Computed values

Formula & Symmetry & System & Theory & Remark & Result & experimental value \\
\hline
RuLi$_{2}$Sb$_{2}$ & Cmcm & - & DFT-LDA & - & formation energy from the elements -0.2 eV atom⁻¹ & - \\
Mo & Im-3m & (111) surface, 4.6 Å film & DFT (PBE) & - & vacuum work function 3.9 eV & work function 4.55 eV (bcc, single crystal, (111) face) \\
Ge2STe & Cm & (010) surface, 4.0 Å film & DFT (PBEsol) & - & computed band gap E$_{g}$ 1.0 eV & - \\
CrSi2-type TaGe$_{2}$ & - & - & rVV10 & - & density of states N(E) averaged over approximately E$_{F}$ ± 0.2 eV 0.364 states/eV per atom & - \\
NbTaTiC$_{3}$ & P3m1 & neutral Ti-on-Nb antisite defect, 24-atom cell, from the pure elements & PET-OMat-S (machine-learned potential) & - & energy of formation -0.8 eV & - \\
BiLiCl$_{2}$Br$_{2}$ & Cmmm & - & PBEsol+D3(BJ) & - & softest optical mode frequency at q = 0 (negative if unstable) -26.39 cm-1 & - \\
Ga$_{5}$P$_{2}$As$_{3}$(100) surface & Imm2 & 3.9 Å film & r2SCAN meta-GGA & - & surface formation energy 0.6 J/m^2 & - \\
LuSiGeNbO$_{8}$ & I$\bar{4}$m2 & - & WC & doubtful: it includes the strain energy of another functional's geometry & excess enthalpy over a mechanical mixture of I$\bar{4}$m2 LuSi$_{2}$NbO$_{8}$ and I$\bar{4}$m2 LuGe$_{2}$NbO$_{8}$ 0.726 meV atom⁻¹ & - \\
CdTeMoO$_{6}$ & P$\bar{4}$2$_{1}$m & - & r²SCAN+D3(BJ)-ATM & doubtful & hole effective mass (harmonic mean over directions) 2.357 m₀ & - \\
Al$_{3}$Cu$_{2}$ & P$\bar{1}$ & neutral missing Cu atom, 35-atom cell & r2SCAN meta-GGA & - & density of states N(E) averaged over approximately E$_{F}$ ± 0.4 eV 0.317 states/eV per atom & - \\
PbPt(10$\bar{1}$0) surface & P6$_{3}$/mmc & 11.4 Å film & DFT (PBE) & - & vacuum work function 4.0 eV & - \\
WCrGe2Si2 & Amm2 & (010) surface, 6.9 Å film & DFT (PBE) & doubtful & surface formation energy 1.8 J/m^2 & - \\